Computed values

Q: What does SevenNet-l3i5 (machine-learned potential) give for Pb2ZrRuO6 (Amm2)?
A: The lowest optical phonon at the zone centre (negative if imaginary) is -44.51 cm⁻¹.

Task: estimate the MS2 result for Cd3B2Ge3C2 (P-6m2) (at 3 GPa).
Answer: density of states within about 0.2 eV of the Fermi level 0.292 states/eV per atom

Q: What does rSCAN give for GeSiS2Se2 (C2) (C2 order with 50% unlike pairs) (remark: doubtful: it includes the strain energy of another functional's geometry)?
A: The energy relative to the C2 order with 67% unlike pairs is 1.808 meV/atom.

Q: What does PBE give for a sheet of AgBP2S6?
A: The ionization energy is 5.7 eV.